Compound	Space group	System	Method	Average volume per atom [Å^3/atom]
Cs3H2F	Immm, orthorhombic	-	PBEsol+D3	28
W2GaC	R3m, rhombohedral	-	r2SCAN+SOC	13
P2TeSeS	C2/m, monoclinic	-	rev-vdW-DF2	23
MnNiAl2	P4/mmm, tetragonal	-	r2SCAN+rVV10	13
BeCdHgSe3	P3m1, trigonal	+0.5% biaxial strain parallel to (0001)	DFT-PBEsol	25
W5Cu	C2/m, monoclinic	-	DFT-HSE06	15
TiFe4In	F-43m	+2.4% biaxial strain in the (111) plane	MACE-MPA-0 (machine-learned potential)	14
YIn4	P21/m	-	DFT-HSE06	25
CdHgOTe	P-4, tetragonal	-1.5% biaxial strain parallel to (001)	MACE-MPA-0+D3(BJ) (machine-learned potential)	24
RuPd4CoSi3	Amm2, orthorhombic	-	DFT-HSE06	13
Hf2Sn3S2Se8	P3m1, trigonal	+1.5% biaxial strain parallel to (0001)	rev-vdW-DF2	26
RbScI4O12	C2, monoclinic	-	DFT-r2SCAN	17
CsKGe2As2	P3m1, trigonal	-	PET-OMat-S (machine-learned potential)	30
CuF3	C2/m, monoclinic	-	MACE-MPA-0+D3(BJ) (machine-learned potential)	13
Cu2CdSiSe2Te2	Fmm2	-2.25% biaxial strain in the (100) plane	PET-OMAD-S (machine-learned potential)	24
FeCo3Si2	Cm	Cm order with 53% unlike pairs	PET-OMat-S (machine-learned potential)	11
CoPd	Pmma, orthorhombic	at p = 20 GPa	DFT-HSE06	13
Pb2ZnWO6	Fm-3m	-	DFT-r2SCAN	13
Fr2NaLiSe2	P-4m2, tetragonal	+3% strain applied along the [100] axis	DFT-HSE06	33
Ru4Cu3Ag2	Imm2, orthorhombic	-	DFT-PBEsol	13
MnGe2F6	P-1, triclinic	-	rev-vdW-DF2	16
CaMn2P2	P-3m1, trigonal	-	PET-OMat-S (machine-learned potential)	17
Y3Sc3C2	C2/m, monoclinic	50% unlike-species pairs, C2/m ordering	SevenNet-l3i5 (machine-learned potential)	23
BaZnCu2P2	P-3m1, trigonal	-	OFR2	18
CrPt5	P4/mmm	+1% biaxial strain in the (001) plane	WC	15
Ga2AlB2N5	R3m, rhombohedral	at p = 3 GPa	DFT-PBEsol	9
Y4CNS2	P2/m, monoclinic	+1.6% biaxial strain parallel to (001)	PET-MAD-S 1.6 (machine-learned potential)	19
AuPd3	Cmmm, orthorhombic	-	OFR2	15
K2BaPtO4	I-4m2, tetragonal	-	WC	17
Li4SnS4	I-42m, tetragonal	-	PET-OMAD-S (machine-learned potential)	21
Sn9Si7	P3m1	-	GFN1-xTB (tight binding)	28
CoNi2Ge4	R-3m, rhombohedral	-	DFT-PBEsol	14